First-principles data

a free-standing (-101) film of 8 cation layers cut from monoclinic (P21/c) ZrO2, with 1 × (O added as a peroxide) on each face per 35 Å² cell by r²SCAN+rVV10 (remark: not checked against measurements) → out-of-plane distance between metal-ion layers 1 and 2, numbered from the termination with the higher vacuum level 1.844 angstrom, out-of-plane distance between metal-ion layers 2 and 3, numbered from the termination with the higher vacuum level 2.038 angstrom, out-of-plane distance between metal-ion layers 3 and 4, numbered from the termination with the higher vacuum level 1.998 angstrom, out-of-plane distance between metal-ion layers 4 and 5, numbered from the termination with the higher vacuum level 1.969 angstrom, out-of-plane distance between metal-ion layers 5 and 6, numbered from the termination with the higher vacuum level 2.002 angstrom, out-of-plane distance between metal-ion layers 6 and 7, numbered from the termination with the higher vacuum level 1.973 angstrom
gas-phase reaction GeH3(NiPr2) → GeH4 + iPrN=CMe2 by ωB97M-V//PBE0-D3(BJ) (remark: not checked against measurements) → reaction enthalpy at 298 K 56.4 kJ/mol, G(products) − G(reactants) at 298 K and 1 bar 9 kJ/mol, G(products) − G(reactants) at 500 K and 1 bar -23 kJ/mol, G(products) − G(reactants) at 700 K and 1 bar -55 kJ/mol
Sc<sub>3</sub>NiC<sub>4</sub> (#71), r²SCAN geometry, a < b < c setting by HSE06 + Boltzmann transport with a constant mean free path (remark: not checked against measurements) → orbital MR (B ⊥ I, Bλ = 100 T nm, three-axis average) 1.7 %, orbital MR (B ⊥ I, Bλ = 1000 T nm, three-axis average) 73 %, longitudinal orbital MR (three-axis average, field × mean free path = 100 T nm) 0.44 %, longitudinal orbital MR (three-axis average, field × mean free path = 1000 T nm) 10 %
COS adsorbed on the clean NiSi(010) surface, indexed in the Pnma setting with b shortest, non-dissociative adsorption, θ = 0.89 nm⁻² by vdW-DF2 (remark: not checked against measurements; the thin slab distorts; the surface is metastable, as it has a lower form) → adsorbate binding energy E<sub>b</sub> (more negative = stronger binding) -0.69 eV